Computed values

With rev-vdW-DF2, we obtain for ordered NbSnS₂.₅Se₁.₅ (Cm) a mean distance from Nb to its 6 nearest neighbours of 2.534 Å.
Calculations on a 2D form of CdCl₂ (R3̄m) (2-layer) with rVV10 yield an electron affinity of 4.65 eV.
With r²SCAN, we obtain for the (112̄0) surface of InGaZnO₄ (R3m) (8.2 Å thin film) an electron affinity of 4.33 eV.
Experimentally, SiO2 (phase not stated) has a band gap of 9.0 eV (300 K). Calculations on SiO₂ (Cc) with GGA-PBE yield a calculated band gap of 5.57 eV.
With GGA-PBE, we obtain for Ga₃Al₃As₂PSb₃ (P31m) an energy of formation of -0.27 eV/atom.
Calculations on the (100) surface of Ga₂NAs (Pmn2₁) (7.1 Å thin film) with PBEsol+D3(BJ) yield a calculated smallest direct gap of 1.404 eV.
With PBE+SOC, we obtain for a sheet of SnGeTe4 a density of states within about 0.4 eV of the Fermi level of 0.685 states/eV per atom.
Calculations on N at the C position (site 4 of 5) in ordered Sn₀.₂Si₀.₈C (R3m) (1-in-20 replacement) with r²SCAN yield a calculated widest gap near the Fermi level of 0.411 eV and a calculated gap between filled and empty levels of 0.000 eV.
Measurements on Al (Fm-3m) find a mean surface energy of 0.98 J/m² (crystal-vapor). Calculations on the (001) surface of fcc Al (4.0 Å thin film) with GGA-PBE yield a surface energy of 0.99 J/m2.
Calculations on Sb substituting for S in a sheet of GeS (6.25% Sb) with r²SCAN (remark: doubtful) yield a net spin moment of the cell of 0.500 μB and a largest spin moment on one atom of 0.055 μB.
With GGA-PBEsol, we obtain for the (112̄0) surface of ordered AlAs₀.₈Sb₀.₂ (R3m) (6.1 Å thin film) a mean distance to the nearest neighbour of 2.470 Å, a distance between the film's outermost nuclei of 4.984 Å and a shortest distance between two atoms of 2.430 Å.
Calculations on Ge at the Al position (site 1 of 4) in ordered AlTe₀.₂₅Se₀.₂₅S₀.₅ (P3m1) (1-in-16 replacement) with HSE yield a calculated gap between filled and empty levels of 0.000 eV.
Calculations on the (001) surface of Ni₃In₂Sb₂ (C2/m) (5.1 Å thin film) with r²SCAN yield a work function of 4.36 eV.
With PET-OMat-S (machine-learned potential), we obtain for Ge7C (P-43m) a bulk modulus of 70 GPa.
With GGA-PBE, we obtain for the (001) surface of C54 TiGe2 (Fddd) (6.6 Å film) a work function of 4.23 eV.
Calculations on a 2D form of ordered Sb₂S₀.₅SeTe₁.₅ with PBE+D3(BJ) yield a calculated widest gap near the Fermi level of 0.720 eV and a calculated gap between filled and empty levels of 0.720 eV.
Calculations on the (112̄0) surface of AlTaCSi (R3m) (9.2 Å thin film) with r²SCAN yield a work function of 4.13 eV.
With HSE06@PBE, we obtain for the (11-20) surface of InGaPAs (R3m) (8.3 Å film) an ionization energy of 5.48 eV.
With r²SCAN, we obtain for a neutral In vacancy in In4SbP3 (P-43m) (32-atom cell, from the pure elements) a defect formation energy of 3.20 eV.
Calculations on ordered Ga₀.₆Al₀.₄P₀.₈As₀.₂ (Cm) with r²SCAN yield a calculated band gap of 1.79 eV.
Calculations on the (112̄0) surface of w-BN (P6₃mc) (5.1 Å thin film) with PET-OMat-S (machine-learned potential) yield a surface energy of 2.18 J/m2.
With GGA-PBE, we obtain for a (111) surface slab of NiSi₂ (thickness: approx. 9 Å) a work function of 4.50 eV.
Calculations on LaNdZr2O7 (Imma) with GGA-PBEsol yield a density of 6.316 g/cm³, a mean distance to the nearest neighbour of 2.147 Å, a lattice constant a of 7.542 Å, a lattice constant b of 7.545 Å, a lattice constant c of 10.67 Å and a mean distance from Nd to its 8 nearest neighbours of 2.503 Å.
Calculations on the neutral S vacancy (site 4 of 6) in Mg₃CdHg₅Zn₃S₁₂ (P31m) (24 atoms/cell) with GGA-PBEsol yield a calculated widest gap near the Fermi level of 1.154 eV and a calculated gap between filled and empty levels of 1.154 eV.